When Ta12Sb3Se2 (Cmmm, #65) is calculated with r2SCAN (remark: the magnetic order is undecided), the total magnetic moment per atom is 0.00 Bohr magnetons per atom.

We ran HSE06+D3 on SnS (R-3m, #166) and found that its total magnetic moment per atom is 0.00 Bohr magnetons per atom.